Simulation summary

Crystal; Space group; Case; Theory; Average outward breathing displacement of the defect's nearest neighbours [Å]; Greatest distance moved by any host atom [Å]
Hf2NbMoN4; P-6m2; neutral Mo vacancy, 32-atom cell; PBEsol; 0.072; 0.086
Al2SiO5; Cmcm; neutral vacancy on the aluminum sublattice, periodic cell with 48 atoms; PBEsol; 0.151; 0.239
CdZn2O3; P3m1; neutral O vacancy (next to 4 Zn), 24-atom cell; PBE; -0.100; 0.286
Bi2Sb2SeTe5; Cm; neutral vacancy on the antimony sublattice (next to 3 Se and 3 Te), periodic cell with 30 atoms; PBE+D3(BJ); 0.061; 0.188
Sn3SiGe4; Cm; neutral tin on the silicon site, periodic cell with 32 atoms; r2SCAN; 0.158; 0.214
AlGa2As3; Cm; neutral vacancy on the arsenic sublattice (next to 2 Al and 2 Ga), periodic cell with 36 atoms; r2SCAN; -0.230; 0.372
ZrTiSi4; Amm2; neutral vacancy on the silicon sublattice (site 2 of 4), periodic cell with 30 atoms; PBEsol; -0.038; 0.246
AgInCr4Se8; F-43m; neutral silver on the selenium site (next to 3 Cr and 1 In), periodic cell with 28 atoms; PBEsol; 0.097; 0.174